Computed values

| Crystal | Space group | System | Method | Density of states within about 0.4 eV of the Fermi level [states/eV per atom] |
|---|---|---|---|---|
| MgHfAl2 | #123 | neutral magnesium on the hafnium site (Mg_Hf), supercell size: 32 atoms | GGA-PBEsol | 0.355 |